Relaxed structures from a DFT study of these cases, among others:
- a bilayer of GaSe-type GaInS2 (S-In-Ga-S from the bottom) on SnS2 in AbC AbbA stacking; sites lettered from the bottom, anions in capitals, strained to a common lattice
- a bilayer of GaSe-type GaInS2 (S-In-Ga-S from the bottom) on SnS2 in AbC BccB stacking; sites lettered from the bottom, anions in capitals, strained to a common lattice
- a bilayer of GaSe-type GaInS2 (S-In-Ga-S from the bottom) on SnS2 midway between AbC AbbA and AbC BccB stacking; sites lettered from the bottom, anions in capitals, strained to a common lattice
- a bilayer of GaSe-type GaInS2 (S-In-Ga-S from the bottom) on SnS2 in AbC CaaC stacking; sites lettered from the bottom, anions in capitals, strained to a common lattice
- a bilayer of GaSe-type GaInS2 (S-In-Ga-S from the bottom) on SnS2 sliding from AbC AbbA to AbC BccB stacking; sites lettered from the bottom, anions in capitals, strained to a common lattice
- a bilayer of GaSe-type GaInS2 (S-In-Ga-S from the bottom) on SnS2 with its upper layer shifted 1/6 of the cell's long diagonal from AbC CaaC stacking; sites lettered from the bottom, anions in capitals, strained to a common lattice
- a bilayer of GaSe-type GaInS2 (S-In-Ga-S from the bottom) on SnS2 with its upper layer shifted 5/12 of the cell's long diagonal from AbC CaaC stacking; sites lettered from the bottom, anions in capitals, strained to a common lattice
- a bilayer of GaSe-type GaInS2 (S-In-Ga-S from the bottom) on SnS2 with its upper layer shifted 7/12 of the cell's long diagonal from AbC CaaC stacking; sites lettered from the bottom, anions in capitals, strained to a common lattice

They can include metastable forms, forms that only their symmetry keeps from distorting, and reference structures, such as a clean host or a free molecule. Many lattices were held, and may come from another functional.

A free-standing sheet (1 Ga, 1 In, 4 S and 1 Sn atoms), relaxed in r2SCAN+rVV10:
7
Lattice="3.1888 -1.8411 0 3.1888 1.8411 0 0 0 26" pbc="T T F"
S 0 0 7.187
Sn 2.126 0 8.646
S 4.252 0 10.104
S 4.252 0 13.852
In 0 0 15.133
Ga 0 0 17.751
S 4.252 0 18.786

A free-standing sheet (1 Ga, 1 In, 4 S and 1 Sn atoms), relaxed in r2SCAN+rVV10 with the layers' lateral shift held:
7
Lattice="3.1888 -1.8411 0 3.1888 1.8411 0 0 0 26" pbc="T T F"
S 0.005 0 7.337
Sn 2.128 0 8.795
S 4.244 0 10.254
S 5.332 0 13.72
In 1.076 0 15
Ga 1.047 0 17.618
S 5.299 0 18.653

A free-standing sheet (1 Ga, 1 In, 4 S and 1 Sn atoms), relaxed in r2SCAN+rVV10:
7
Lattice="3.1888 -1.8411 0 3.1888 1.8411 0 0 0 26" pbc="T T F"
S 0 0 7.523
Sn 2.126 0 8.981
S 4.252 0 10.44
S 0 0 13.513
In 2.126 0 14.793
Ga 2.126 0 17.411
S 0 0 18.446

A free-standing sheet (1 Ga, 1 In, 4 S and 1 Sn atoms), relaxed in r2SCAN+rVV10 with the layers' lateral shift held:
7
Lattice="3.1888 -1.8411 0 3.1888 1.8411 0 0 0 26" pbc="T T F"
S 6.374 0 7.494
Sn 2.124 0 8.952
S 4.258 0 10.411
S 0.526 0 13.553
In 2.654 0 14.833
Ga 2.662 0 17.451
S 0.536 0 18.485

A free-standing sheet (1 Ga, 1 In, 4 S and 1 Sn atoms), relaxed in r2SCAN+rVV10 with the layers' lateral shift held:
7
Lattice="3.1888 -1.8411 0 3.1888 1.8411 0 0 0 26" pbc="T T F"
S 6.376 0 7.467
Sn 2.125 0 8.925
S 4.255 0 10.384
S 1.067 0 13.579
In 3.194 0 14.859
Ga 3.184 0 17.477
S 1.059 0 18.512

A free-standing sheet (1 Ga, 1 In, 4 S and 1 Sn atoms), relaxed in r2SCAN+rVV10 with the layers' lateral shift held:
7
Lattice="3.1888 -1.8411 0 3.1888 1.8411 0 0 0 26" pbc="T T F"
S 0.001 0 7.492
Sn 2.126 0 8.95
S 4.251 0 10.408
S 1.605 0 13.555
In 3.73 0 14.835
Ga 3.71 0 17.452
S 1.585 0 18.487

A free-standing sheet (1 Ga, 1 In, 4 S and 1 Sn atoms), relaxed in r2SCAN+rVV10:
7
Lattice="3.1888 -1.8411 0 3.1888 1.8411 0 0 0 26" pbc="T T F"
S 0 0 7.518
Sn 2.126 0 8.976
S 4.252 0 10.434
S 2.126 0 13.518
In 4.252 0 14.797
Ga 4.252 0 17.414
S 2.126 0 18.449

A free-standing sheet (1 Ga, 1 In, 4 S and 1 Sn atoms), relaxed in r2SCAN+rVV10 with the layers' lateral shift held:
7
Lattice="3.1888 -1.8411 0 3.1888 1.8411 0 0 0 26" pbc="T T F"
S 6.373 0 7.34
Sn 2.124 0 8.798
S 4.258 0 10.257
S 3.171 0 13.718
In 5.301 0 14.998
Ga 5.33 0 17.616
S 3.205 0 18.651

A free-standing sheet (1 Ga, 1 In, 4 S and 1 Sn atoms), relaxed in rev-vdW-DF2:
7
Lattice="3.2083 -1.8523 0 3.2083 1.8523 0 0 0 26" pbc="T T F"
S 0 0 7.192
Sn 2.139 0 8.669
S 4.278 0 10.148
S 4.278 0 13.809
In 0 0 15.108
Ga 0 0 17.74
S 4.278 0 18.793

A free-standing sheet (1 Ga, 1 In, 4 S and 1 Sn atoms), relaxed in rev-vdW-DF2 with the layers' lateral shift held:
7
Lattice="3.2083 -1.8523 0 3.2083 1.8523 0 0 0 26" pbc="T T F"
S 0.007 0 7.341
Sn 2.142 0 8.818
S 4.268 0 10.297
S 5.366 0 13.678
In 1.083 0 14.975
Ga 1.054 0 17.607
S 5.331 0 18.66

A free-standing sheet (1 Ga, 1 In, 4 S and 1 Sn atoms), relaxed in rev-vdW-DF2:
7
Lattice="3.2083 -1.8523 0 3.2083 1.8523 0 0 0 26" pbc="T T F"
S 0 0 7.545
Sn 2.139 0 9.023
S 4.278 0 10.502
S 0 0 13.456
In 2.139 0 14.752
Ga 2.139 0 17.386
S 0 0 18.438

A free-standing sheet (1 Ga, 1 In, 4 S and 1 Sn atoms), relaxed in rev-vdW-DF2 with the layers' lateral shift held:
7
Lattice="3.2083 -1.8523 0 3.2083 1.8523 0 0 0 26" pbc="T T F"
S 6.411 0 7.516
Sn 2.136 0 8.993
S 4.286 0 10.472
S 0.527 0 13.496
In 2.669 0 14.793
Ga 2.679 0 17.425
S 0.541 0 18.478

A free-standing sheet (1 Ga, 1 In, 4 S and 1 Sn atoms), relaxed in rev-vdW-DF2 with the layers' lateral shift held:
7
Lattice="3.2083 -1.8523 0 3.2083 1.8523 0 0 0 26" pbc="T T F"
S 6.413 0 7.475
Sn 2.137 0 8.951
S 4.283 0 10.43
S 1.072 0 13.533
In 3.213 0 14.83
Ga 3.205 0 17.463
S 1.066 0 18.516

A free-standing sheet (1 Ga, 1 In, 4 S and 1 Sn atoms), relaxed in rev-vdW-DF2 with the layers' lateral shift held:
7
Lattice="3.2083 -1.8523 0 3.2083 1.8523 0 0 0 26" pbc="T T F"
S 0 0 7.495
Sn 2.139 0 8.971
S 4.277 0 10.45
S 1.614 0 13.513
In 3.752 0 14.809
Ga 3.733 0 17.442
S 1.595 0 18.495

A free-standing sheet (1 Ga, 1 In, 4 S and 1 Sn atoms), relaxed in rev-vdW-DF2:
7
Lattice="3.2083 -1.8523 0 3.2083 1.8523 0 0 0 26" pbc="T T F"
S 0 0 7.52
Sn 2.139 0 8.996
S 4.278 0 10.475
S 2.139 0 13.476
In 4.278 0 14.772
Ga 4.278 0 17.405
S 2.139 0 18.458

A free-standing sheet (1 Ga, 1 In, 4 S and 1 Sn atoms), relaxed in rev-vdW-DF2 with the layers' lateral shift held:
7
Lattice="3.2083 -1.8523 0 3.2083 1.8523 0 0 0 26" pbc="T T F"
S 6.412 0 7.339
Sn 2.136 0 8.815
S 4.285 0 10.294
S 3.188 0 13.68
In 5.331 0 14.977
Ga 5.365 0 17.609
S 3.226 0 18.662

A free-standing sheet (1 Ga, 1 In, 4 S and 1 Sn atoms), relaxed in optB86b-vdW:
7
Lattice="3.201 -1.8481 0 3.201 1.8481 0 0 0 26" pbc="T T F"
S 0 0 7.195
Sn 2.134 0 8.673
S 4.268 0 10.153
S 4.268 0 13.806
In 0 0 15.109
Ga 0 0 17.736
S 4.268 0 18.791

A free-standing sheet (1 Ga, 1 In, 4 S and 1 Sn atoms), relaxed in optB86b-vdW with the layers' lateral shift held:
7
Lattice="3.201 -1.8481 0 3.201 1.8481 0 0 0 26" pbc="T T F"
S 0.007 0 7.34
Sn 2.137 0 8.818
S 4.258 0 10.298
S 5.354 0 13.678
In 1.081 0 14.979
Ga 1.05 0 17.607
S 5.318 0 18.662

A free-standing sheet (1 Ga, 1 In, 4 S and 1 Sn atoms), relaxed in optB86b-vdW:
7
Lattice="3.201 -1.8481 0 3.201 1.8481 0 0 0 26" pbc="T T F"
S 0 0 7.537
Sn 2.134 0 9.016
S 4.268 0 10.496
S 0 0 13.461
In 2.134 0 14.762
Ga 2.134 0 17.39
S 0 0 18.445

A free-standing sheet (1 Ga, 1 In, 4 S and 1 Sn atoms), relaxed in optB86b-vdW with the layers' lateral shift held:
7
Lattice="3.201 -1.8481 0 3.201 1.8481 0 0 0 26" pbc="T T F"
S 6.397 0 7.506
Sn 2.131 0 8.984
S 4.276 0 10.464
S 0.527 0 13.503
In 2.664 0 14.804
Ga 2.673 0 17.432
S 0.539 0 18.487

A free-standing sheet (1 Ga, 1 In, 4 S and 1 Sn atoms), relaxed in optB86b-vdW with the layers' lateral shift held:
7
Lattice="3.201 -1.8481 0 3.201 1.8481 0 0 0 26" pbc="T T F"
S 6.399 0 7.469
Sn 2.133 0 8.947
S 4.273 0 10.427
S 1.07 0 13.537
In 3.205 0 14.838
Ga 3.197 0 17.466
S 1.064 0 18.521

A free-standing sheet (1 Ga, 1 In, 4 S and 1 Sn atoms), relaxed in optB86b-vdW with the layers' lateral shift held:
7
Lattice="3.201 -1.8481 0 3.201 1.8481 0 0 0 26" pbc="T T F"
S 0 0 7.491
Sn 2.135 0 8.968
S 4.267 0 10.448
S 1.61 0 13.516
In 3.744 0 14.816
Ga 3.725 0 17.444
S 1.591 0 18.499

A free-standing sheet (1 Ga, 1 In, 4 S and 1 Sn atoms), relaxed in optB86b-vdW:
7
Lattice="3.201 -1.8481 0 3.201 1.8481 0 0 0 26" pbc="T T F"
S 0 0 7.515
Sn 2.134 0 8.993
S 4.268 0 10.472
S 2.134 0 13.479
In 4.268 0 14.779
Ga 4.268 0 17.407
S 2.134 0 18.462

A free-standing sheet (1 Ga, 1 In, 4 S and 1 Sn atoms), relaxed in optB86b-vdW with the layers' lateral shift held:
7
Lattice="3.201 -1.8481 0 3.201 1.8481 0 0 0 26" pbc="T T F"
S 6.397 0 7.339
Sn 2.131 0 8.817
S 4.276 0 10.297
S 3.181 0 13.678
In 5.319 0 14.98
Ga 5.354 0 17.607
S 3.219 0 18.663

A free-standing sheet (1 Ga, 1 In, 4 S and 1 Sn atoms), relaxed in LDA:
7
Lattice="3.1522 -1.8199 0 3.1522 1.8199 0 0 0 26" pbc="T T F"
S 0 0 7.274
Sn 2.101 0 8.737
S 4.203 0 10.203
S 4.203 0 13.815
In 0 0 15.1
Ga 0 0 17.68
S 4.203 0 18.718

A free-standing sheet (1 Ga, 1 In, 4 S and 1 Sn atoms), relaxed in LDA with the layers' lateral shift held:
7
Lattice="3.1522 -1.8199 0 3.1522 1.8199 0 0 0 26" pbc="T T F"
S 0.005 0 7.433
Sn 2.104 0 8.896
S 4.195 0 10.362
S 5.266 0 13.676
In 1.06 0 14.961
Ga 1.04 0 17.542
S 5.243 0 18.579

A free-standing sheet (1 Ga, 1 In, 4 S and 1 Sn atoms), relaxed in LDA:
7
Lattice="3.1522 -1.8199 0 3.1522 1.8199 0 0 0 26" pbc="T T F"
S 0 0 7.68
Sn 2.101 0 9.143
S 4.203 0 10.611
S 0 0 13.423
In 2.101 0 14.709
Ga 2.101 0 17.29
S 0 0 18.327

A free-standing sheet (1 Ga, 1 In, 4 S and 1 Sn atoms), relaxed in LDA with the layers' lateral shift held:
7
Lattice="3.1522 -1.8199 0 3.1522 1.8199 0 0 0 26" pbc="T T F"
S 6.299 0 7.637
Sn 2.099 0 9.1
S 4.211 0 10.567
S 0.52 0 13.473
In 2.624 0 14.759
Ga 2.631 0 17.34
S 0.53 0 18.377

A free-standing sheet (1 Ga, 1 In, 4 S and 1 Sn atoms), relaxed in LDA with the layers' lateral shift held:
7
Lattice="3.1522 -1.8199 0 3.1522 1.8199 0 0 0 26" pbc="T T F"
S 6.301 0 7.597
Sn 2.1 0 9.06
S 4.208 0 10.526
S 1.055 0 13.51
In 3.158 0 14.795
Ga 3.147 0 17.376
S 1.046 0 18.413

A free-standing sheet (1 Ga, 1 In, 4 S and 1 Sn atoms), relaxed in LDA with the layers' lateral shift held:
7
Lattice="3.1522 -1.8199 0 3.1522 1.8199 0 0 0 26" pbc="T T F"
S 0 0 7.622
Sn 2.102 0 9.084
S 4.203 0 10.55
S 1.587 0 13.486
In 3.688 0 14.771
Ga 3.667 0 17.352
S 1.566 0 18.389

A free-standing sheet (1 Ga, 1 In, 4 S and 1 Sn atoms), relaxed in LDA:
7
Lattice="3.1522 -1.8199 0 3.1522 1.8199 0 0 0 26" pbc="T T F"
S 0 0 7.65
Sn 2.101 0 9.112
S 4.203 0 10.579
S 2.101 0 13.448
In 4.203 0 14.732
Ga 4.203 0 17.313
S 2.101 0 18.35

A free-standing sheet (1 Ga, 1 In, 4 S and 1 Sn atoms), relaxed in LDA with the layers' lateral shift held:
7
Lattice="3.1522 -1.8199 0 3.1522 1.8199 0 0 0 26" pbc="T T F"
S 6.301 0 7.433
Sn 2.099 0 8.896
S 4.209 0 10.361
S 3.136 0 13.676
In 5.241 0 14.961
Ga 5.268 0 17.542
S 3.167 0 18.579

A free-standing sheet (1 Ga, 1 In, 4 S and 1 Sn atoms), relaxed in r2SCAN+rVV10 with the layers' lateral shift held:
7
Lattice="3.1888 -1.8411 0 3.1888 1.8411 0 0 0 26" pbc="T T F"
S 3.188 1.836 7.411
Sn 2.125 -0.003 8.869
S 4.254 0.008 10.328
S 1.064 0.442 13.639
In 3.19 0.446 14.92
Ga 3.188 0.477 17.537
S 1.062 0.477 18.572
